ZnO, v$_\text{O}$-Cu$_\text{Zn}$ complex, net spin moment: 0 μB for charge +1, 1 μB for charge 0 / DFT-r2SCAN (remark: one charge is never the lowest (negative U); such values missed their lab check) / ΔE$_{rel}$ at q = +1, initial geometry q = 0 1.23 eV
amorphous hydrogenated silicon with 10 at.% hydrogen content (simulated as H$_{12}$Si$_{108}$), reaction Si-Si + HCl → Si-Cl + H-Si of one molecule with one Si-Si bond, for cleavage of one 2.29 Å bond selected for a low saddle-point energy, between the attacked Si (bonded to 4 Si) and the leaving Si (bonded to 4 Si, at 62°, 111° and 138° to the bond) / PBE0-D3(BJ) on r²SCAN+rVV10 geometries (remark: barely checked against measurements; a learned potential made the glass; probably about 0.2 eV too low, to judge by coupled cluster on molecules; the attacked bond doesn't fully break) / reaction barrier measured from the molecule's most stable state beside the bond 0.18 eV
La-doped polar orthorhombic HfO$_2$ (Pca2₁) with La on 6.25% of cation sites and charge-compensating vacancies on 1.56% of O sites, +3% biaxially strained (001) film, disorder represented by a single Hf$_{30}$La$_2$O$_{63}$ SQS, concerted polarization flip via Pbcm as the oxygens pass between cations from one side of their plane to the other / DFT (LDA) (remark: the same calculation in r2SCAN+rVV10 missed its lab check; real films switch at far lower fields) / intrinsic coercive field from the maximum slope of the switching path, forward 16.2 MV/cm / intrinsic E$_c$ from the steepest slope of the path (backward) 15.9 MV/cm
pristine monoclinic HfO$_2$(-111), ligand transfer O* + GeF4 → O-GeF3* + F*, which hands F to a top Hf atom (originally bonded to 6 O), simulation cell with a 1.31 nm² cross-section parallel to the surface / r²SCAN+rVV10 (remark: not checked against measurements) / adsorption energy E$_{ads}$ prior to reaction, with negative values for exothermic adsorption -2.90 eV / reaction energy referenced to the separated reactants -2.74 eV
amorphous oxide of Ga and Zn in the atomic ratio 1:5, O atom (bonded to 1 Ga and 2 Zn; 2.72 Å from the defect) at an O vacancy holding one H (charge -1; as H on metal; the missing O was bonded to 2 Ga and 1 Zn; nearest metals Ga at 1.4 Å, Ga at 1.6 Å, Zn at 1.7 Å, Zn at 3.2 Å and Zn at 3.3 Å) / LAK on r²SCAN geometries (remark: such values missed their lab check; a learned potential made the glass; it may ionize in a larger cell; metals trap two of the electrons, and in HSE06 such forms are almost never as stable as charge +1; the sign means little, as η is near 1) / ¹⁷O NMR quadrupolar coupling parameter C_Q 4.11 MHz
otherwise clean Si(001)-2×1, with its top three layers of Ge, reaction Cl* + H* → HCl(g) (recombinative desorption) at the two atoms of one dimer (Ge-Cl and Ge-H), cell cross-section 2.36 nm² parallel to the surface / transition-state theory on HSE06-D3(BJ)//r²SCAN+rVV10 (remark: r2SCAN+rVV10 missed its lab check on barriers; the products lie above the transition state) / log₁₀ of the first-order rate constant for barrier crossing at 400 °C, in s⁻¹ 1.1 / log₁₀ of the first-order rate constant for barrier crossing at 600 °C, in s⁻¹ 3.9 / log₁₀ of the first-order rate constant for barrier crossing at 800 °C, in s⁻¹ 5.7 / log₁₀ of the first-order rate constant for barrier crossing at 1000 °C, in s⁻¹ 6.9
antipolar orthorhombic (Pbca) ZrO2 with Gd on 12.5% of the cation sites and compensating vacancies on 3.12% of the O sites, clamped to the polar phase's (001) plane at -2% biaxial strain, in its own lowest orientation, one quasi-random Zr28Gd4O62 cell / r²SCAN+rVV10 (remark: not checked against measurements) / energy with respect to the monoclinic-phase film -31.5 meV per formula unit
amorphous oxide of Ga and Zn in the atomic ratio 5:1, Ga atom (bonded to 5 O; 3.70 Å from the defect) at interstitial H (charge -1; as H on metal; nearest metals Zn at 1.7 Å, Ga at 1.7 Å, Zn at 2.5 Å, Ga at 2.9 Å and Ga at 3.1 Å) / HSE06 on r²SCAN geometries (remark: such values missed their lab check; a learned potential made the glass; usually not the lowest form at this charge) / NQCC C_Q for Ga-71 15.0 MHz
reaction Ru(C6H6)(chd)* → Ru(cyclo[CH2CHCHCHCHCH])(C6H6)* + H* on Ru(0001) precovered with 7.5 CO per nm², 1.59 nm² cell, chd: 1,3-cyclohexadiene / harmonic transition-state theory on RPBE//rev-vdW-DF2 (remark: any barrier to entering the layer is left out; may be too fast, as any rise to the separated fragments isn't counted) / log10 of the reactive uptake coefficient at 300 °C, excluding site blocking by the layer -17.4
interstitial H in amorphous Ga-Zn-O with an Ga/Zn atomic ratio of 2/1, 168-atom supercell, sample 7 / DD-PBE0 + transition-state theory with r²SCAN prefactors (remark: a learned potential made the glass; the activation energy is too high, to judge by measurements) / effective activation energy of defect diffusion, charge state +1, 100 to 400 °C 0.95 eV / log10 of the diffusion pre-exponential factor D$_0$ in cm²/s, charge state +1, 100 to 400 °C -2.9
(44-81) twinning boundary in the WC-type phase of TaN / r²SCAN + Landauer transport (remark: this method missed its lab check on pure metals' clean boundaries; a lower structure may exist; sensitive to the cell, as the crystal has few channels) / AR 111 fΩ m² / mean electron reflectance 79.3 % / areal Landauer conductance 0.007157 ×10¹⁵ S/m²
4H-SiC (P6$_3$mc), Pt$_\text{i}$ center, 4H polytype, charge +1, spin 1/2, about C1 symmetry, nucleus: Si with 3 C at 1.79 to 2.03 Å and 1 Pt at 2.14 Å, 2.95 Å from the atom with the most spin / PBEsol on HSE06 geometries (remark: the isotropic part lacks core polarization) / isotropic hyperfine interaction with the ²⁹Si nucleus -46.4 MHz / silicon-29 dipolar hyperfine coupling constant (A∥ − A$_{iso}$)/2 -2.84 MHz
beta-Si$_3$N$_4$ (P6$_3$/m), v$_\text{N}$-Ti$_\text{Si}$ complex, nitrogen site having 3 silicon neighbours, mean distance 1.73 Å, excess of spin-up over spin-down worth 0 μB at charge +1 and 1 μB at charge 0 / DD-r²SCAN + one-dimensional multiphonon theory with HSE06 coupling (remark: depends on where the coupling is taken; such values missed their lab check badly, and real capture can be far faster) / direct nonradiative multiphonon hole capture cross section at T = 300 K, initial charge state 0 2.6e-20 cm²
diffusion of H along the (10-11)[1-210] symmetric tilt GB in hcp Ti / DFT-r2SCAN (remark: this method missed its lab check) / Q = E$_f$ + E$_m$ along [1-210] (E$_f$ = 0 if no defect must form) 0.43 eV / Q = E$_f$ + E$_m$ along [10-1-2] (E$_f$ = 0 if no defect must form) 0.58 eV / activation energy difference relative to bulk diffusion, along the easiest direction -0.12 eV / activation energy in the easiest direction minus the bulk value, plus the segregation energy -0.20 eV
monoclinic ZrO$_2$, v$_\text{O}$-Ca$_\text{Zr}$ complex, minimum-energy configuration at every charge state / DFT-r2SCAN (remark: not checked against measurements) / V$_{rel}$ (q = -1, E$_F$ = VBM) 6.6 Å^3 / relaxation volume of the defect with charge -1, electron chemical potential at the CBM 6.5 Å^3
α-cristobalite SiO$_2$(101) with a single-silanol density of 4.9 nm⁻², band of the antisymmetric Al-Cl stretch of Cl bonded to Al (mixed with the Al-O stretch of OH bonded to Al and Si; one mode per cell) at the reacting site after the step O-SiMe3* + AlCl3 → O-AlCl2* + SiMe3Cl (earlier: SiMe3(NMe2) binds at O-H and loses NMe2 as HNMe2), cell covering 1.6 square nanometres / DFT-PBEsol (remark: such values missed their lab check in r2SCAN+rVV10; the product may have lower forms; less sure, as it couples to atoms that were held) / ω$_{harm}$ 537 cm-1